clean amorphous HfO2 surface, surface Hf atom (bonded to 6 O, and to O of the adsorbate; 2.0 Å below the adsorbate-free surface's top heavy atom) beside reacted acetylacetone (enol) (split into C5H7O2 (on Hf) and H (on O)), coverage 0.84 per nm² / HSE06 ΔSCF on r2SCAN+rVV10 geometries (remark: its lab check passed, but had no case like this; one small patch, and a learned potential made the glass; its calibration, in a metal, may not carry over; other products may be lower; less sure for a transition metal in a compound) / Hf 4f7/2 binding energy (referenced to the vacuum level of the adsorbate-free surface, calibrated to one measured line) 21.93 eV